Calculated properties

DFT (r2SCAN) predicts that Zr2Sb2O7 (Cc) has a ρ of 5.22 g cm⁻³, an E_compound − E_competing phases of 74 meV atom⁻¹ and a cohesive energy Ec of 5.91 eV/atom.
r²SCAN+U gives In2NiGeO6 (Pc) a ρ of 7.06 g cm⁻³ and an E_compound − E_competing phases of 55 meV atom⁻¹.
r²SCAN+U+rVV10 predicts that Cu3O4 (P21/c) has a ρ of 5.59 g cm⁻³.
r²SCAN+rVV10 predicts that NiMg2P2 (Immm) has a ρ of 3.02 g cm⁻³, an E_compound − E_competing phases of 290 meV atom⁻¹, a cohesive energy Ec of 3.55 eV/atom and a DOS(EF) of 0.06 per eV per atom.
DFT (r2SCAN) gives U2TiC2 (C2/m) a ρ of 13.17 g cm⁻³, an E_compound − E_competing phases of 159 meV atom⁻¹, a cohesive energy Ec of 6.55 eV/atom and a DOS(EF) of 0.82 per eV per atom.
r²SCAN+U predicts that Fe3Zn23BiO30 (Cm) has a ρ of 5.84 g cm⁻³ and an E_compound − E_competing phases of 28 meV atom⁻¹.
DFT (r2SCAN) predicts that ZnRhYSi (I4/mmm) has a ρ of 6.41 g cm⁻³, an E_compound − E_competing phases of 175 meV atom⁻¹, a cohesive energy Ec of 4.67 eV/atom and a DOS(EF) of 0.43 per eV per atom.
r²SCAN+rVV10 predicts that CoSiTe4 (P1) has a ρ of 6.24 g cm⁻³, an E_compound − E_competing phases of 50 meV atom⁻¹, a cohesive energy Ec of 3.42 eV/atom and a DOS(EF) of 0.10 per eV per atom.
DFT (r2SCAN) predicts that Co3V5Y (P-3m1) has a ρ of 6.94 g cm⁻³, an E_compound − E_competing phases of 169 meV atom⁻¹, a cohesive energy Ec of 4.61 eV/atom and a DOS(EF) of 0.74 per eV per atom.
r²SCAN+rVV10 predicts that Hf2NiGeTe5 (R3m) has a ρ of 7.34 g cm⁻³, an E_compound − E_competing phases of 52 meV atom⁻¹, a cohesive energy Ec of 4.55 eV/atom and a DOS(EF) of 0.13 per eV per atom.
DFT (r2SCAN) gives RuAg4O5 (P-1) a ρ of 7.44 g cm⁻³, an E_compound − E_competing phases of 1 meV atom⁻¹ and a cohesive energy Ec of 3.67 eV/atom.
r²SCAN+rVV10 gives Ni4CuSe5 (Cmcm) a ρ of 7.22 g cm⁻³, an E_compound − E_competing phases of 37 meV atom⁻¹, a cohesive energy Ec of 4.03 eV/atom and a DOS(EF) of 0.40 per eV per atom.